Simulation summary

At the r2SCAN ΔSCF on r2SCAN+rVV10 geometries level, a surface Ni atom (bonded to 4 Si, and to S of the adsorbate; 0.2 Å above the adsorbate-free surface's top heavy atom) beside intact adsorbed EtSH on clean (010) face of orthorhombic NiSi (Pnma, shortest axis b) (areal coverage of 0.89 per square nanometer) (remark: its lab check passed, but had no case like this; the thin slab distorts; the surface is metastable, as it has a lower form; at best metastable, as a reacted form is lower) shows a Ni 2p3/2 chemical shift referenced to the substrate's own Ni 2p3/2 line of -0.66 eV, a Ni 2p3/2 XPS shift due to initial-state effects, measured from the substrate's own peak of -0.62 eV and a final-state contribution to the Ni 2p3/2 core-level shift relative to the substrate peak of -0.04 eV.